First-principles data

At the DFT-PBEsol level, the (10-10) surface of trigonal In₂Ga₄As₃Sb₃ (P31m, trigonal) (film thickness 6.4 Å) shows an EA of 4.45 eV.
According to DFT-r2SCAN, the (001) surface of orthorhombic ytterbium(II) bromide (YbBr₂) (Pnnm, orthorhombic) (film thickness 10.6 Å) (remark: 4f levels left out) has an EA of 1.86 eV.
According to DFT-r2SCAN, the (100) surface of tetragonal Cd₃Zn₂S₃Te₂ (I-4m2, tetragonal) (film thickness 4.2 Å) has an EA of 3.46 eV.
At the DFT-PBEsol level, the (10-10) surface of rhombohedral sodium azide (film thickness 6.3 Å) shows an EA of 2.84 eV.
According to TASK, the (110) surface of tetragonal Hg₂SSe (I-42d, tetragonal) (film thickness 6.4 Å) has an EA of 4.13 eV.
According to DFT-r2SCAN, the (010) surface of barite-type potassium tetrafluoroborate (film thickness 8.2 Å) has an EA of 0.82 eV.
At the DFT (LDA) level, the (010) surface of Al5P4As (Cm) (7.8 Å film) shows an EA of 4.55 eV.
At the HSEsol level, a (11-20)-oriented slab of SrHgO₂ (approx. thickness 12 Å, Cd instead of the outermost Hg) shows an EA of 1.88 eV.
At the HSE06+D3 level, a 2D form of orthorhombic ZnSbI (Cmcm, orthorhombic) (1-layer) shows an EA of 3.84 eV.
At the rev-vdW-DF2 level, a 2D form of rhombohedral BiSbTe₃ (R3m, rhombohedral) (layer count 3) (remark: doubtful) shows an EA of 4.75 eV.
According to DFT-HSE06, the (100) surface of tetragonal Rb₂NiBr₅ (I4mm, tetragonal) (film thickness 7.4 Å) has an EA of 5.77 eV.
According to N12-SX, the (010) surface of orthorhombic Ti₂N₂O (Cmc2₁, orthorhombic) (film thickness 6.0 Å) has an EA of 2.14 eV.
At the LAK level, the (101) surface of tetragonal Ra₂TeF₂ (I4/mmm, tetragonal) (film thickness 8.5 Å) shows an EA of 0.89 eV.
According to DFT-HSE06, the (11-20) surface of rhombohedral Ge₆SiC (R3m, rhombohedral) (film thickness 3.8 Å) has an EA of 4.20 eV.
According to r²SCAN+SOC, the (100) surface of tetragonal SrTe₂ (I4/mcm, tetragonal) (film thickness 3.5 Å) has an EA of 3.60 eV.
According to DFT-r2SCAN, the (11-20) surface of trigonal Cs₂PbF₆ (P-3m1, trigonal) (film thickness 12.8 Å) has an EA of 4.38 eV.
At the HSE06+D3 level, a 2D form of trigonal H₂P₂ZrO₆ (P-3, trigonal) (layer count 2) shows an EA of 1.48 eV.
At the DFT-HSE06 level, the (11-20) surface of rhombohedral Ga₃Al₂P₃Sb₂ (R3m, rhombohedral) (film thickness 8.1 Å) shows an EA of 3.90 eV.
According to WC, the (0001) surface of rhombohedral rubidium hafnium chloride (Rb₂HfCl₆) (R-3, rhombohedral) (film thickness 11.6 Å) has an EA of 2.79 eV.
At the r²SCAN+D3(BJ) level, the (110) surface of tetragonal Ga₂PSb (I-42d, tetragonal) (film thickness 8.2 Å) shows an EA of 3.99 eV.
According to SOGGA, a (11-20) film of Rb2K2BeAs2 (about 8 Å thick (on the ordered crystal's own axes), with Fe for the outermost Be) has an EA of 2.37 eV.
According to DFT-HSE06, the (10-11) surface of Sr2CN2F2 (P-3m1) (9.6 Å film) has an EA of 0.94 eV.
At the optB86b-vdW level, the (11-20) surface of rhombohedral potassium hexafluoroosmate(V) (KOsF₆) (R-3, rhombohedral) (film thickness 11.3 Å) shows an EA of 6.36 eV.
According to DFT-PBEsol, the (100) surface of high-pressure uranium trioxide (film thickness 5.2 Å) has an EA of 5.76 eV.